InAl2As3(010) surface (Cc) / DFT (r2SCAN) / surface energy: 0.72 J/m2
Zr2O(110) surface (Pbcn) / DFT (r2SCAN) / surface energy: 1.75 J/m2
LaCuSn (P63/mmc), (10-13) surface / DFT (r2SCAN) / surface energy: 1.06 J/m2
Fe5Pd7 (P4/mmm), (111) surface / DFT (r2SCAN) / surface energy: 1.89 J/m2
Ti3BiTe (P4/nmm), (001) surface / DFT (r2SCAN) / surface energy: 0.07 J/m2
C3AsN3F8(010) surface (C2/c) / r²SCAN+rVV10 / surface energy: 0.14 J/m2
Pt7Ag(110) surface (Fm-3m) / DFT (r2SCAN) / surface energy: 1.77 J/m2
MgPt2Al (Fm-3m), (211) surface / DFT (r2SCAN) / surface energy: 1.43 J/m2